Simulation summary

| formula | symmetry | functional | remark | result |
|---|---|---|---|---|
| F1 La2 O4 Tl1 | C2/m, monoclinic | r²SCAN | - | elastic-constant Debye temperature TD 336.8 K |
| In1 Nb2 | I4/mmm, tetragonal | HSE06 | doubtful: it includes the strain energy of another functional's geometry | formation energy from the elements -0.1 eV atom⁻¹ |